Calculated properties

rev-vdW-DF2 predicts that ordered Hf0.5Ti0.5Ge (Pmmn, no. 59) has a calculated band gap of 0.00 eV.